r2SCAN+rVV10 on rescaled PBEsol geometries gives the A step (close-packed, with a square microfacet) on the Ti-ended (111) surface of TiN (Fm-3m) (unreconstructed, one layer high, from the vicinal (113) surface with terraces 4.3 Å wide, lowest-energy edge termination in PBEsol at midway chemical potentials, whose least coordinated atom is N with 3 neighbours, with 1.3 more N atoms per period than the crystal and its terraces would have) (remark: such dipoles came out smaller than the few measured ones) a dipole moment per step-edge period μ_step (positive for a work function decrease) of 0.146 D.